DFT results

r2SCAN molecular dynamics predicts that the recoil ejection of CuI from the surface of I/Cu(111) at a coverage of 4.6 atoms/nm² (CuI with its shared ligands kicked outward normal to the surface, its Cu bonded to 9 surface Cu atoms and its I atoms making 2 bonds to surface Cu, Cu 2.22 Å under the uppermost atom, 0.66 nm², 0 K, one run at 6.109 eV recoil) has a peak restoring force F_max on CuI of 1.53 eV/Å, an outward z-displacement of CuI at the point of maximum force of 0.470 Å, an ejection angle from the surface normal as the CuI clears the surface of 54 degrees, an in-plane centre-of-mass kinetic energy of the CuI group as it comes free of 0.34 eV, a rotational and vibrational kinetic energy of CuI on leaving the surface of 0.06 eV and an instantaneous kinetic energy of the substrate atoms as the CuI breaks clear of 0.76 eV.